DFT results

compound; symmetry; system; theory; remark; result
wolframite-type GaTaO4; -; -; r2SCAN meta-GGA; -; "max. phonon frequency 844 cm⁻¹; phonon band center 388 cm⁻¹; Debye temperature from the mean lattice vibrational frequency 744 K; largest phonon DOS gap 0 cm⁻¹; zero-point vibrational energy (ZPVE) 72.2 meV per atom; specific heat at constant volume at 298 K 0.351 J/g·K"
Pt2Si; I4/mmm; -; r2SCAN meta-GGA; -; "mean CLTE (1000 K) 8.9 ppm/°C; mean CLTE (1300 K) 9.0 ppm/°C"
CdSbP; C2; holes; r2SCAN + spin-orbit coupling; The undoped crystal's own electrons and holes change the coefficient by 10 μV/K or more up to 10¹⁸ per cm³ at 600 K and up to 10¹⁹ at 900 K, and the second set's often at heavier doping and lower temperature too. Those values hang on the gap, and on giving electrons and holes the same relaxation time. r2SCAN usually makes a gap too narrow. HSE06 gives these bands a gap of 0.69 eV; "Seebeck coefficient (1e+18 cm⁻³ doping, 600 K) 482 uV/K; Seebeck coefficient (1e+19 cm⁻³ doping, 600 K) 374 uV/K; Seebeck coefficient (1e+20 cm⁻³ doping, 600 K) 196 uV/K; Seebeck coefficient (1e+21 cm⁻³ doping, 600 K) 70 uV/K"
GeBr2F10; P21/c; CB electrons; r2SCAN + spin-orbit coupling; -; "maximum PF/τ at 300 K 5.1 ×10¹⁰ W/(m K² s); maximum PF/τ at 600 K 10 ×10¹⁰ W/(m K² s); maximum PF/τ at 900 K 12 ×10¹⁰ W/(m K² s)"
CuRhSiS4; Imma; T = 600 K; r2SCAN meta-GGA; -; "κ_lat (a axis) 6.6 W/(m K); lattice thermal conductivity along the b axis 6.3 W/(m K); lattice thermal conductivity κl in the c direction 6.5 W/(m K)"
YPd2Si2; I4/mmm; -; r2SCAN meta-GGA; -; "Fermi velocity vF (rms) 0.70 ×10⁶ m/s; logarithmic moment ωln of the Eliashberg function 17 meV; Allen–Dynes root-mean-square phonon frequency ω2 23 meV; electron-phonon coupling constant λ times mean square phonon energy 200 meV²; median phonon energy weighted by α²F(ω)/ω 15 meV; energy of the highest-frequency phonon mode 56 meV"
half-Heusler MgCuSb; -; -; PBEsol + spin-orbit coupling; -; "critical temperature for superconductivity with Coulomb parameter μ* = 0.10 0.00 K; critical temperature for superconductivity with Coulomb parameter μ* = 0.16 0.00 K"
MgSnN2; I-42d; T = 300 K; r2SCAN meta-GGA; -; "single-grain lattice thermal conductivity κl (a axis, 100 nm grain) 15 W/(m K); b-axis lattice thermal conductivity of a single 100 nm grain 15 W/(m K); lattice thermal conductivity along the c axis within a single 100 nm grain 18 W/(m K)"